{"formula": "ordered YSb0.75P0.25", "sg": "Pm-3m, cubic", "xc": "DFT (PBEsol)", "average volume per atom [Å3/atom]": 27.1}
{"formula": "NbW7", "sg": "Pm-3, cubic", "xc": "GFN1-xTB (tight binding)", "average volume per atom [Å3/atom]": 17.4}